Relaxed structures from a DFT study of these cases:
- a layer of atomic N on the Si-terminated C49-TiSi2(021) surface; axes a < c < b, 4.9 N atoms/nm²
- subsurface interstitial N under the Si-terminated C49-TiSi2(021) surface; axes a < c < b
- inward diffusion of N at the Si-terminated C49-TiSi2(021) surface; axes a < c < b
- outward diffusion of N at the Si-terminated C49-TiSi2(021) surface; axes a < c < b
- the transition state for diffusion of N into the Si-terminated C49-TiSi2(021) surface; axes a < c < b

They can include metastable forms, forms that only their symmetry keeps from distorting, and reference structures, such as a clean host or a free molecule. Many lattices were held, and may come from another functional. Learned potentials proposed many of the starting structures, and made any amorphous part.

A slab (4 N, 48 Si and 24 Ti atoms), relaxed in rev-vdW-DF2 with the first 24 atoms held:
76
Lattice="9.3262 0 0 -3.2944 8.7249 0 0 0 25.3" pbc="T T F"
Si 5.663 0.383 5.5
Si 7.674 3.291 5.5
Si 0.358 6.2 5.5
Si 3.088 2.163 5.871
Si 5.099 5.072 5.871
Si -2.217 7.98 5.871
Ti 8.273 0.728 6.526
Ti 0.958 3.636 6.526
Ti 2.968 6.545 6.526
Ti 5.544 2.615 6.798
Ti -1.771 5.523 6.798
Ti 0.239 8.431 6.798
Si 1.403 1.179 7.454
Si 3.414 4.087 7.454
Si 5.425 6.996 7.454
Si 6.144 0.051 7.824
Si 8.154 2.959 7.824
Si 0.839 5.868 7.824
Si 4.296 1.328 8.66
Si 6.307 4.237 8.66
Si -1.009 7.145 8.66
Si 9.037 0.2 9.031
Si 1.721 3.109 9.031
Si 3.732 6.017 9.031
Ti 6.91 1.667 9.701
Ti -0.402 4.579 9.698
Ti 1.612 7.483 9.703
Ti 2.172 0.641 10.005
Ti 4.188 3.552 9.998
Ti 6.202 6.467 10.004
Si 0.035 2.12 10.628
Si 2.056 5.029 10.631
Si 4.068 7.941 10.641
Si 4.776 0.987 10.997
Si 6.784 3.906 10.993
Si -0.522 6.813 10.994
Si 2.928 2.264 11.833
Si 4.936 5.194 11.824
Si -2.346 8.069 11.884
Si 7.666 1.147 12.235
Si 0.35 4.057 12.218
Si 2.37 6.972 12.234
Ti 5.528 2.612 12.843
Ti -1.76 5.518 12.847
Ti 0.256 8.414 12.87
Ti 0.8 1.601 13.129
Ti 2.827 4.495 13.125
Ti 4.831 7.419 13.167
Si 7.988 3.081 13.827
Si 0.704 5.964 13.821
Si 5.995 0.165 13.881
Si 5.418 4.838 14.129
Si 3.4 1.895 14.15
Si -1.786 7.675 14.233
Si 9.037 0.269 15.015
Si 1.56 3.206 14.994
Si 3.572 6.14 15.013
Si 6.232 2.175 15.39
Si -1.01 5.02 15.471
Si 1.004 7.923 15.535
Ti 4.114 3.55 15.947
Ti 6.114 6.404 15.999
Ti 2.151 0.678 16.078
Ti 1.56 5.425 16.321
Ti -0.614 2.431 16.362
Ti 3.661 8.607 16.494
Si -0.62 6.857 17.047
Si 4.685 1.072 17.132
Si 6.722 3.983 17.089
N 3.322 2.066 17.44
Si 1.86 3.026 17.417
N 5.193 4.702 17.396
Si 3.969 5.935 17.598
N 5.074 7.324 17.552
Si 0.023 0.067 17.734
N 7.988 1.166 17.679

A slab (4 N, 48 Si and 24 Ti atoms), relaxed in rev-vdW-DF2 with the first 24 atoms held:
76
Lattice="9.3262 0 0 -3.2944 8.7249 0 0 0 25.3" pbc="T T F"
Si 5.663 0.383 5.5
Si 7.674 3.291 5.5
Si 0.358 6.2 5.5
Si 3.088 2.163 5.871
Si 5.099 5.072 5.871
Si -2.217 7.98 5.871
Ti 8.273 0.728 6.526
Ti 0.958 3.636 6.526
Ti 2.968 6.545 6.526
Ti 5.544 2.615 6.798
Ti -1.771 5.523 6.798
Ti 0.239 8.431 6.798
Si 1.403 1.179 7.454
Si 3.414 4.087 7.454
Si 5.425 6.996 7.454
Si 6.144 0.051 7.824
Si 8.154 2.959 7.824
Si 0.839 5.868 7.824
Si 4.296 1.328 8.66
Si 6.307 4.237 8.66
Si -1.009 7.145 8.66
Si 9.037 0.2 9.031
Si 1.721 3.109 9.031
Si 3.732 6.017 9.031
Ti 6.912 1.668 9.7
Ti -0.4 4.576 9.701
Ti 1.608 7.484 9.7
Ti 2.173 0.639 10.001
Ti 4.191 3.557 9.994
Ti 6.199 6.462 10.005
Si 0.043 2.118 10.64
Si 2.05 5.028 10.631
Si 4.063 7.941 10.639
Si 4.771 0.999 10.99
Si 6.792 3.904 10.995
Si -0.531 6.808 10.997
Si 2.922 2.286 11.81
Si 4.942 5.18 11.836
Si -2.366 8.077 11.862
Si 7.676 1.153 12.239
Si 0.346 4.053 12.236
Si 2.355 6.964 12.224
Ti 5.554 2.615 12.839
Ti -1.765 5.507 12.872
Ti 0.227 8.43 12.857
Ti 0.816 1.607 13.137
Ti 2.804 4.501 13.138
Ti 4.821 7.411 13.155
Si 5.97 0.166 13.795
Si 8.029 3.084 13.89
Si 0.683 5.965 13.858
Si 3.422 1.978 14.098
Si 5.439 4.8 14.144
Si -1.847 7.663 14.191
Si 8.979 0.286 15.011
Si 3.594 6.069 15.002
Si 1.64 3.212 15.143
Si 6.308 2.082 15.459
Si 0.967 7.885 15.459
Si -0.979 5.026 15.559
Ti 2.191 0.686 15.842
Ti 4.179 3.501 16.025
Ti 6.098 6.368 16
Ti 3.489 8.331 16.205
Ti 1.582 5.507 16.334
Ti -0.438 2.425 16.365
Si 4.783 0.925 17.135
Si 6.804 3.885 17.138
Si -0.724 7.169 17.236
N 3.422 1.991 17.331
N 5.332 4.742 17.431
Si 9.222 0.108 17.513
N 4.961 7.385 17.544
Si 4.009 5.885 17.617
N -1.635 8.678 17.885
Si 1.785 1.866 18.033

A slab (4 N, 48 Si and 24 Ti atoms), relaxed in rev-vdW-DF2 with the first 24 atoms held:
76
Lattice="9.3262 0 0 -3.2944 8.7249 0 0 0 25.3" pbc="T T F"
Si 5.663 0.383 5.5
Si 7.674 3.291 5.5
Si 0.358 6.2 5.5
Si 3.088 2.163 5.871
Si 5.099 5.072 5.871
Si -2.217 7.98 5.871
Ti 8.273 0.728 6.526
Ti 0.958 3.636 6.526
Ti 2.968 6.545 6.526
Ti 5.544 2.615 6.798
Ti -1.771 5.523 6.798
Ti 0.239 8.431 6.798
Si 1.403 1.179 7.454
Si 3.414 4.087 7.454
Si 5.425 6.996 7.454
Si 6.144 0.051 7.824
Si 8.154 2.959 7.824
Si 0.839 5.868 7.824
Si 4.296 1.328 8.66
Si 6.307 4.237 8.66
Si -1.009 7.145 8.66
Si 9.037 0.2 9.031
Si 1.721 3.109 9.031
Si 3.732 6.017 9.031
Ti 6.909 1.676 9.697
Ti -0.396 4.572 9.711
Ti 1.601 7.484 9.693
Ti 2.174 0.642 10.005
Ti 4.188 3.55 10.004
Ti 6.199 6.466 10.015
Si 0.045 2.114 10.643
Si 2.06 5.023 10.642
Si 4.053 7.95 10.61
Si 4.772 0.996 10.982
Si 6.803 3.902 10.992
Si -0.517 6.801 10.989
Si 2.932 2.26 11.855
Si 4.973 5.152 11.851
Si -2.321 8.064 11.887
Si 7.665 1.143 12.234
Si 2.372 6.968 12.22
Si 0.356 4.047 12.251
Ti 5.533 2.611 12.842
Ti 0.245 8.424 12.849
Ti -1.725 5.507 12.886
Ti 4.846 7.394 13.03
Ti 2.852 4.513 13.144
Ti 0.792 1.562 13.172
Si 5.925 0.195 13.789
Si 0.724 5.969 13.85
Si 7.991 3.06 13.86
Si 3.426 1.897 14.174
Si 5.549 4.756 14.185
Si -1.711 7.656 14.248
Si 1.596 3.21 15.013
Si 3.66 6.066 15.047
Si 9.026 0.256 15.09
N 4.804 7.45 15.112
Si 6.254 2.076 15.452
Si 1.003 7.926 15.513
Si -0.956 4.97 15.562
Ti 4.177 3.551 15.997
Ti 2.16 0.667 16.068
Ti 6.204 6.388 16.207
Ti -0.52 2.418 16.324
Ti 1.654 5.457 16.333
Ti 3.427 8.427 16.336
Si 6.739 3.814 17.139
Si -0.525 6.874 17.085
Si 4.693 1.018 17.282
N 3.321 2.037 17.426
Si 1.899 3.057 17.418
N 5.339 4.774 17.487
Si 9.146 0.171 17.637
N 4.917 7.416 17.698
Si 3.993 5.914 17.767

A slab (4 N, 48 Si and 24 Ti atoms), relaxed in rev-vdW-DF2 with the first 24 atoms held:
76
Lattice="9.3262 0 0 -3.2944 8.7249 0 0 0 25.3" pbc="T T F"
Si 5.663 0.383 5.5
Si 7.674 3.291 5.5
Si 0.358 6.2 5.5
Si 3.088 2.163 5.871
Si 5.099 5.072 5.871
Si -2.217 7.98 5.871
Ti 8.273 0.728 6.526
Ti 0.958 3.636 6.526
Ti 2.968 6.545 6.526
Ti 5.544 2.615 6.798
Ti -1.771 5.523 6.798
Ti 0.239 8.431 6.798
Si 1.403 1.179 7.454
Si 3.414 4.087 7.454
Si 5.425 6.996 7.454
Si 6.144 0.051 7.824
Si 8.154 2.959 7.824
Si 0.839 5.868 7.824
Si 4.296 1.328 8.66
Si 6.307 4.237 8.66
Si -1.009 7.145 8.66
Si 9.037 0.2 9.031
Si 1.721 3.109 9.031
Si 3.732 6.017 9.031
Ti 6.915 1.668 9.71
Ti -0.402 4.577 9.702
Ti 1.608 7.485 9.703
Ti 2.167 0.637 10.007
Ti 4.185 3.553 9.995
Ti 6.202 6.472 10.002
Si 0.041 2.115 10.643
Si 2.047 5.029 10.621
Si 4.067 7.936 10.639
Si 4.771 0.994 10.989
Si 6.79 3.912 10.99
Si -0.531 6.814 10.996
Si 2.92 2.267 11.82
Si 4.938 5.196 11.809
Si -2.365 8.079 11.892
Si 0.344 4.056 12.228
Si 2.358 6.968 12.223
Si 7.677 1.138 12.253
Ti 5.564 2.604 12.833
Ti -1.762 5.528 12.863
Ti 0.228 8.421 12.856
Ti 2.819 4.504 13.097
Ti 0.798 1.592 13.182
Ti 4.823 7.402 13.169
Si 5.964 0.138 13.82
Si 8.002 3.083 13.844
Si 0.684 5.981 13.833
Si 3.467 1.924 14.104
Si 5.453 4.807 14.095
Si -1.836 7.715 14.244
Si 1.657 3.255 14.981
Si 3.596 6.029 14.989
Si 8.969 0.272 15.164
Si 6.359 2.043 15.465
Si -1.009 5.043 15.501
Si 0.94 7.936 15.514
Ti 4.246 3.53 15.911
Ti 2.208 0.831 15.985
Ti 6.07 6.32 15.989
Ti -0.36 2.539 16.285
Ti 1.543 5.472 16.327
Ti 3.47 8.239 16.251
N 0.358 0.693 16.873
Si 4.764 1.033 17.148
Si 6.783 3.869 17.103
Si -0.777 6.901 17.08
N 3.368 2.019 17.419
Si 2.082 3.19 17.407
N 5.277 4.66 17.431
N 4.872 7.321 17.534
Si 3.95 5.804 17.622
Si -2.999 8.154 18.172
